r2SCAN run on amorphous InGaZnO4 of low density (5.53 g/cm³), O atom (bonded to 1 Ga and 2 Zn; 2.78 Å from the defect) at an O vacancy (charge 0; the missing O was bonded to 1 In and 2 Ga; nearest metals Ga at 1.5 Å, In at 1.7 Å, Ga at 2.5 Å, Zn at 3.3 Å and In at 3.4 Å) (remark: not checked against measurements; a learned potential made the glass; with the core hole its sign may differ) finished: initial-state ΔBE(O 1s) vs. the O mean in the defect-free film = -0.53 eV, initial-state ΔBE(O 1s) vs. the same atom without the defect = -0.43 eV